Crystal & Symmetry & Method & Bulk modulus [GPa] \\
\hline
Ba₂Cd₂In & Immm & PBEsol & 29 \\
Ba₄Au₂CuAgAs₄ & Imm2 & PBEsol & 58 \\
SrMgTi₂O₆ & Fm3̄m & PBEsol & 189 \\
MgSc₂Ag & Fm3̄m & PET-OMat-S (machine-learned potential) & 61 \\